First-principles data

W2GeSi3 (P21/m), (100)-oriented surface, film 9.1 angstroms in thickness / v2-sregTM / calculated bandgap energy 0.00 eV